Relaxed structures from a DFT study of the gas-phase protolysis Sn(N(CH3)2)4 + N2H4 → Sn(N(CH3)2)3(NH2NH) + HN(CH3)2

They can include metastable forms and fragments. Learned potentials proposed many of the starting structures.

A free molecule (6 C, 21 H, 5 N and 1 Sn atoms, singlet), relaxed in ωB97X-D3(BJ):
33
pbc="F F F"
Sn 0.167 -0.202 -0.255
C -1.26 -1.452 2.048
H -0.592 -0.761 2.586
H -1.316 -2.39 2.633
H -2.278 -1.007 2.044
N -0.751 -1.712 0.714
C -1.62 -2.58 -0.06
H -1.214 -2.732 -1.072
H -2.65 -2.18 -0.166
H -1.703 -3.574 0.419
C -1.522 1.38 -2.162
H -2.516 0.887 -2.198
H -0.861 0.871 -2.879
H -1.659 2.421 -2.514
N -0.929 1.369 -0.84
C -1.743 2.016 0.17
H -1.909 3.08 -0.088
H -1.235 1.991 1.148
H -2.743 1.548 0.294
C 2.307 -0.349 1.828
H 3.294 -0.493 1.339
H 2.503 0.035 2.848
H 1.835 -1.34 1.932
N 1.44 0.551 1.097
C 2.003 1.872 0.9
H 2.159 2.379 1.872
H 1.32 2.49 0.299
H 2.983 1.848 0.38
N 0.918 -1.071 -1.918
H 1.285 -2.012 -1.826
N 1.794 -0.19 -2.622
H 2.76 -0.31 -2.335
H 1.734 -0.383 -3.616

The products' complex (8 C, 28 H, 6 N and 1 Sn atoms, singlet), relaxed in ωB97X-D3(BJ):
43
pbc="F F F"
Sn -0.018 0.314 -0.097
C -1.732 -1.463 -1.78
H -2.204 -2.461 -1.876
H -2.464 -0.723 -2.171
H -0.86 -1.447 -2.453
N -1.334 -1.213 -0.409
C -2.474 -1.216 0.491
H -2.961 -2.21 0.49
H -3.249 -0.467 0.227
H -2.155 -1.007 1.523
C 0.793 -0.959 2.511
H 0.205 -0.529 3.351
H 1.69 -1.434 2.958
H 0.187 -1.761 2.06
N 1.166 0.016 1.513
C 1.96 1.108 2.026
H 1.462 1.676 2.84
H 2.196 1.825 1.224
H 2.923 0.737 2.434
C -1.514 1.952 2.032
H -2.464 1.448 2.319
H -0.71 1.511 2.639
H -1.614 3.014 2.337
N -1.214 1.83 0.626
C -2.289 2.328 -0.2
H -2.078 2.154 -1.269
H -3.267 1.846 0.02
H -2.438 3.42 -0.068
C 1.513 -2.563 -0.782
H 2.231 -3.192 -1.34
H 1.752 -2.629 0.289
H 0.493 -2.939 -0.925
N 1.586 -1.16 -1.191
C 2.937 -0.615 -1.029
H 2.947 0.43 -1.364
H 3.683 -1.195 -1.603
H 3.201 -0.642 0.037
N 0.723 0.928 -2.962
H 1.449 1.425 -3.469
H -0.14 1.027 -3.49
N 0.602 1.478 -1.655
H 1.316 -1.036 -2.164
H 0.169 2.394 -1.649

The reactants' complex (8 C, 28 H, 6 N and 1 Sn atoms, singlet), relaxed in ωB97X-D3(BJ):
43
pbc="F F F"
Sn 0.035 0.013 0.115
C -1.8 -0.686 -2.053
H -2.237 -1.459 -2.712
H -2.622 -0.019 -1.727
H -1.108 -0.084 -2.663
N -1.09 -1.318 -0.95
C -1.977 -2.154 -0.152
H -2.443 -2.928 -0.789
H -2.799 -1.589 0.335
H -1.407 -2.678 0.629
C -0.022 -1.141 2.977
H -0.669 -0.98 3.86
H 0.992 -1.383 3.365
H -0.404 -2.029 2.455
N -0.041 0.021 2.123
C 0.334 1.237 2.818
H -0.35 1.433 3.667
H 0.274 2.1 2.138
H 1.363 1.191 3.231
C -2.109 2.107 0.541
H -3.011 1.895 -0.073
H -2.181 1.507 1.462
H -2.166 3.175 0.834
N -0.875 1.818 -0.155
C -0.745 2.555 -1.388
H 0.166 2.255 -1.929
H -1.604 2.401 -2.077
H -0.674 3.646 -1.204
C 1.989 -0.016 -2.176
H 1.627 0.759 -2.885
H 3.055 -0.197 -2.418
H 1.435 -0.944 -2.391
N 1.834 0.355 -0.782
C 2.526 1.585 -0.441
H 2.388 1.822 0.625
H 2.183 2.465 -1.023
H 3.613 1.478 -0.62
N 1.07 -3.28 -0.445
H 1.893 -3.585 -0.954
H 0.392 -2.896 -1.101
N 1.393 -2.207 0.439
H 1.576 -2.584 1.36
H 2.197 -1.663 0.131
